DFT results

RPBE//rev-vdW-DF2 run on elementary step SiH4* → SiH3* + H* on TaSi2(10-12) (Si termination) with CH3 pre-adsorbed at 7.9 per nm², in-plane cell area 1.53 nm² (remark: the layer has a lower arrangement that the search missed; the surface itself rearranges; the layer rearranges into a higher form than its reference, and a lower one may exist; any barrier to entering the layer is left out) finished: transition-state energy relative to the gas-phase reactant = 0.46 eV
DFT-r2SCAN run on Zr-doped Σ11 (113)[1-10] symmetric tilt grain boundary in fcc Rh, most compressed Rh substitutional site, solute coverage 1/0.84 nm⁻² (remark: this method missed its lab check) finished: segregation energy relative to a substitutional site in bulk Rh (negative = favorable segregation) = 0.04 eV
r2SCAN+rVV10 run on MeOH adsorbed on Ge(100)-(2×1), with one SH and one H on each dimer, and every SH on the same side of the row, molecular adsorbate, areal density 0.78 nm⁻² finished: deformation energy of the surface = 0.04 eV, adsorbate preparation energy = 0.01 eV, ΔE_int of the deformed adsorbate and slab = -0.59 eV, nonlocal vdW term of the adsorption energy = -0.17 eV, adsorption-induced change in zero-point energy = 0.04 eV, highest harmonic vibrational frequency of the adsorbate = 3520 cm-1
r2SCAN ΔSCF on r2SCAN+rVV10 geometries run on α-cristobalite SiO2(101) with 4.9 single silanols per nm², O atom (in C4FeO4; bonded to C; O-C 1.14 Å; one of 2 alike) of the adsorbed product of the step Fe(CO)5 → Fe(CO)4* + CO, coverage 0.61 per nm² (remark: its lab check passed, but had no case like this; the product may have lower forms; less sure, as electrons probably drifted into a level that the hole pulls down) finished: O 1s BE (vs. E_vac of the adsorbate-free surface, one-point calibration to experiment) = 539.21 eV, ΔBE(O 1s) vs. the substrate peak = 1.24 eV, O 1s final-state shift vs. the substrate line = -0.51 eV
HSE06 at r2SCAN's lattice run on zircon-type HfSiO4, (N_O–P_Si) defect complex, charge 0, Cs symmetry, local vibrational mode: the highest of 2, mainly a stretch of P-N (remark: its lab check passed, but had no case like this) finished: harmonic frequency = 1208 cm-1
r2SCAN+rVV10 run on Sr-doped polar orthorhombic Hf0.5Zr0.5O2 (Pca2₁) with Sr on 3.12% of cation sites and charge-compensating vacancies on 1.56% of O sites, epitaxially strained to the (111) plane of the polar phase at +3% biaxial strain, in its own lowest-energy orientation, single Zr16Hf15SrO63 SQS finished: volume per cation = 34.88 Å^3, half the trace of the in-plane stress tensor (tensile positive) = 8.3 GPa
DFT-HSE06 run on an interstitial O2 molecule in amorphous In-Zn oxide (In:Zn = 1:1), Fermi level at the conduction band minimum, against O2 gas (remark: a learned potential made the glass; not checked against measurements, and a related check on crystals missed; without dispersion) finished: formation energy SD over void-adjacent sites (net charge 0) = 0.38 eV
HISS run on α-Al2O3 in R-3c, C_Al center, μ_tot(q = +3) = 2 μB, μ_tot(q = +2) = 1 μB (remark: this method missed its lab check) finished: transition level ε(+3/+2) measured from the VBM = 0.76 eV, transition level ε(+3/+2) measured down from the CBM = 8.69 eV